{"formula": "low-density amorphous InGaZnO4 (5.53 g/cm³)", "case": "metal with a share of the trapped electrons at an O vacancy (charge 0)", "xc": "LAK on r2SCAN geometries", "remark": "such values missed their lab check, which had only other elements; a learned potential made the glass; some sites may ionize in a larger cell; some sites include a lasting rearrangement of the glass", "size of the quadrupole coupling C_Q of ¹¹⁵In (mean over 26 sites where that is In) [MHz]": 272, "size of the quadrupole coupling C_Q of ¹¹⁵In (lowest of 26 sites where that is In) [MHz]": 93, "size of the quadrupole coupling C_Q of ¹¹⁵In (highest of 26 sites where that is In) [MHz]": 437, "scatter (1σ) of the size of the quadrupole coupling C_Q of ¹¹⁵In (over 26 sites where that is In) [MHz]": 85}
{"formula": "a-InGaZnO (In:Ga:Zn = 2:3:1)", "case": "metal atom (of those within 4 Å) whose 1s level changes most at an O vacancy (charge +2)", "xc": "r2SCAN meta-GGA", "remark": "such values missed their lab check, which had only other elements; a learned potential made the glass; some sites include a lasting rearrangement of the glass", "size of the quadrupole coupling C_Q of ¹¹⁵In (mean over 14 sites where that is In) [MHz]": 286, "size of the quadrupole coupling C_Q of ¹¹⁵In (lowest of 14 sites where that is In) [MHz]": 181, "size of the quadrupole coupling C_Q of ¹¹⁵In (highest of 14 sites where that is In) [MHz]": 666, "scatter (1σ) of the size of the quadrupole coupling C_Q of ¹¹⁵In (over 14 sites where that is In) [MHz]": 119, "size of the quadrupole coupling C_Q of ¹¹⁵In (mean over the 4 sites where it's bonded to 4 O) [MHz]": 364, "size of the quadrupole coupling C_Q of ¹¹⁵In (mean over the 9 sites where it's bonded to 5 O) [MHz]": 248}
{"formula": "amorphous In-Zn-O with In:Zn = 1:3", "case": "metal with a share of the trapped electrons at an O vacancy (charge 0)", "xc": "HSE06 on r2SCAN geometries", "remark": "such values missed their lab check, which had only other elements; a learned potential made the glass; most sites may ionize in a larger cell; some sites include a lasting rearrangement of the glass", "size of the quadrupole coupling C_Q of ¹¹⁵In (mean over 23 sites where that is In) [MHz]": 224, "size of the quadrupole coupling C_Q of ¹¹⁵In (lowest of 23 sites where that is In) [MHz]": 117, "size of the quadrupole coupling C_Q of ¹¹⁵In (highest of 23 sites where that is In) [MHz]": 311, "scatter (1σ) of the size of the quadrupole coupling C_Q of ¹¹⁵In (over 23 sites where that is In) [MHz]": 55, "size of the quadrupole coupling C_Q of ¹¹⁵In (mean over the 3 sites where it's bonded to 3 O) [MHz]": 284, "size of the quadrupole coupling C_Q of ¹¹⁵In (mean over the 15 sites where it's bonded to 4 O) [MHz]": 211}
{"formula": "a-InGaZnO (In:Ga:Zn = 5:1:6)", "case": "nearest metal to an H on metal at an O vacancy holding one H (charge +1)", "xc": "LAK on r2SCAN geometries", "remark": "such values missed their lab check, which had only other elements; a learned potential made the glass; some sites include a lasting rearrangement of the glass", "size of the quadrupole coupling C_Q of ¹¹⁵In (mean over 7 sites where that is In) [MHz]": 277, "size of the quadrupole coupling C_Q of ¹¹⁵In (lowest of 7 sites where that is In) [MHz]": 138, "size of the quadrupole coupling C_Q of ¹¹⁵In (highest of 7 sites where that is In) [MHz]": 426, "scatter (1σ) of the size of the quadrupole coupling C_Q of ¹¹⁵In (over 7 sites where that is In) [MHz]": 101}